Calculated properties

H-terminated Ge(110) (one H per surface Ge atom), etch step (*Ge)(*GeH)2Ge(OH) + H2O(g) + NH3(g) → (*GeH)2Ge(OH)2 + *GeH + NH3(g) (H2O breaking the Ge-Ge back bond, with NH3 as the proton's relay), 1.36 nm² supercell; r²SCAN+rVV10 (remark: the saddle covers only a later part of the step); Ge-O distance at the transition state (a bond that the reaction forms): 1.79 Å; N-H distance at the transition state (a bond that the reaction forms): 1.02 Å; Ge-H distance at the transition state (a bond that the reaction forms): 1.71 Å; O-H distance at the transition state (a bond that the reaction breaks): 4.21 Å; N-H distance at the transition state (a bond that the reaction breaks): 1.52 Å; Ge-Ge distance at the transition state (a bond that the reaction breaks): 4.34 Å
amorphous In-Ga-O with In:Ga = 1:5, O atom (bonded to 1 In and 2 Ga; 2.34 Å from the defect) at an O vacancy (charge +2; the missing O was bonded to 1 In and 2 Ga; nearest metals Ga at 2.4 Å, Ga at 2.6 Å, In at 2.6 Å, In at 3.0 Å and Ga at 3.1 Å); LAK on r²SCAN geometries (remark: such values missed their lab check; a learned potential made the glass; includes a lasting rearrangement of the glass); quadrupole coupling C_Q of ¹⁷O: 6.29 MHz
second transition state in the aqueous cleavage of the Al-O bond of Al(OH)2(H2O)-OAl(OH)2(H2O) (a cluster model of Al2O3) by acetic acid, 3 further explicit waters, etchant at 1 mol/L, a path on which the metal first binds the new group; at this point: Al-O breaks; ωB97M-V/SMD//B3LYP-D4; Al-O Wiberg bond order (bond to the leaving group): 0.10
amorphous InGaZnO_x (In/Ga/Zn molar ratio 2/1/3), Ga atom (bonded to 4 O; 3.83 Å from the defect) at interstitial H (charge +1; as a hydroxyl; nearest metals Zn at 2.3 Å, Ga at 2.5 Å, Ga at 2.6 Å, In at 2.6 Å and In at 2.9 Å); r²SCAN (remark: such values missed their lab check; a learned potential made the glass); quadrupole coupling C_Q of ⁷¹Ga: -22.1 MHz; field-gradient asymmetry η: 0.87